Calculations on the reaction Mo(CO)6 → Mo(CO)5* + CO* (dissociative adsorption) on bare Ta(110) (1.23 nm² cell) with r²SCAN+rVV10 (remark: the saddle covers only a later part of the step; the saddle may be that of another motion) yield a Bader charge of the reacting Ta atom at the transition state of 0.41 e, a Bader charge of the reacting Mo atom at the transition state of 1.25 e and a Bader charge of the reacting C atom at the transition state of -0.36 e.